Calculated properties

compound & symmetry & theory & V/N [Å³/atom] \\
\hline
TaNbO$_{5}$ & Pmn2$_{1}$ & MACE-MPA-0 (machine-learned potential) & 14.4 \\
TiIrO$_{4}$ & Cmmm & DFT-PBEsol & 10.5 \\